Simulation summary

Within VASP (PBEsol) with Borisov's relation, 25 nm grain size Ag–0.53% P with Σ5(310) CSL boundaries is found to have an activation energy for Ag diffusion at the annealed coverage of 0.798 eV, a residual solute concentration in the matrix of 0.022 at% and an E_seg of -0.758 eV.

Within our DFT code (PBE) with saddles, 25 nm grain size Ag–0.17% Sn with Σ5(310) CSL boundaries is found to have an activation energy for Ag diffusion at the annealed coverage of 0.334 eV, a residual solute concentration in the matrix of 0.154 at% and an E_seg of -0.175 eV.